Simulation summary

## MgZnSi₂O₆ (No. 146)
PBE+D3 results
remark: doubtful
reciprocal of the direction-averaged inverse hole effective mass: 2.268 mₑ

## 1T-SnS₂, nanosheet, 1 layer
DFT (LDA) results
reciprocal of the direction-averaged inverse hole effective mass: 0.455 mₑ

## BN (P-6m2)
GLLB-SC results
remark: doubtful
reciprocal of the direction-averaged inverse hole effective mass: 1.581 mₑ

## Mg3ZnF8 (Immm)
DFT-r2SCAN results
remark: doubtful
reciprocal of the direction-averaged inverse hole effective mass: 2.182 mₑ

## Rb₂B₂SeS₅ (No. 4)
DFT (LDA) results
reciprocal of the direction-averaged inverse hole effective mass: 1.100 mₑ
ΔH_mix relative to RbBSe₃ (P21/c) and RbBS₃ (P21/c): -6.063 meV/atom

## ordered AlAs₀.₂₅Sb₀.₇₅ (No. 160)
DFT-PBEsol results
reciprocal of the direction-averaged inverse hole effective mass: 0.187 mₑ

## ordered Ba₀.₅Sr₀.₅O (No. 123)
DFT-r2SCAN results
reciprocal of the direction-averaged inverse hole effective mass: 0.910 mₑ

## WSSe (No. 160), nanosheet, 3 layers
PBE+D3(BJ) results
reciprocal of the direction-averaged inverse hole effective mass: 0.905 mₑ

## Na₂Li₄MnCl₈ (No. 139)
DFT-PBE results
remark: doubtful
reciprocal of the direction-averaged inverse hole effective mass: 2.961 mₑ

## ZnSiO₃ (No. 12)
DFT-PBEsol results
remark: doubtful
reciprocal of the direction-averaged inverse hole effective mass: 1.160 mₑ

## GaAl₄P₃As₂ (No. 44)
DFT-PBE results
reciprocal of the direction-averaged inverse hole effective mass: 0.398 mₑ
modulus of rigidity (Hill average): 44.56 GPa
Young's modulus E in the Hill approximation: 111.6 GPa
ν_H: 0.252
empirically estimated Vickers hardness: 6.728 GPa

## BaSc₂HfO₆ (No. 26)
DFT (LDA) results
reciprocal of the direction-averaged inverse hole effective mass: 1.520 mₑ

## Sc₂InAlO₆ (No. 8)
DFT-PBE results
reciprocal of the direction-averaged inverse hole effective mass: 3.229 mₑ

## In2GaPAs2 (Imm2)
PBE+D3 results
remark: doubtful: the gap is so narrow that the bands may be inverted
reciprocal of the direction-averaged inverse hole effective mass: 0.047 mₑ

## CaCu2O2 (I41/amd)
TPSS results
reciprocal of the direction-averaged inverse hole effective mass: 0.569 mₑ

## Hf₂Sn₂S₃Se₅ (No. 8), nanosheet, 2 layers
rev-vdW-DF2 results
reciprocal of the direction-averaged inverse hole effective mass: 0.345 mₑ

## Mg₃Cd₂Be₂ZnS₈ (No. 3)
DFT-r2SCAN results
remark: doubtful
reciprocal of the direction-averaged inverse hole effective mass: 0.692 mₑ

## ordered Sr₀.₅Ca₀.₅Cl₂ (No. 166)
DFT-PBE results
reciprocal of the direction-averaged inverse hole effective mass: 1.087 mₑ

## Sc₂Ge₂SeS₄ (No. 156)
LDA (VWN) results
reciprocal of the direction-averaged inverse hole effective mass: 0.727 mₑ

## In₂Ga₂Se₃S, nanosheet
PBEsol+D3 results
remark: doubtful
reciprocal of the direction-averaged inverse hole effective mass: 0.297 mₑ

## ordered MgCl₁.₅Br₀.₅ (No. 187)
PBE+D3(BJ) results
remark: doubtful
reciprocal of the direction-averaged inverse hole effective mass: 3.056 mₑ

## Bi3SbSe3Te3 (Pm), sheet, 2 layers
PBE+D3(BJ) results
reciprocal of the direction-averaged inverse hole effective mass: 0.305 mₑ

## AgBiO₂ (No. 166)
revPBE+D3(BJ) results
remark: doubtful
reciprocal of the direction-averaged inverse hole effective mass: 1.578 mₑ

## LiAlO2 (Pna21)
DFT-PBEsol results
reciprocal of the direction-averaged inverse hole effective mass: 2.939 mₑ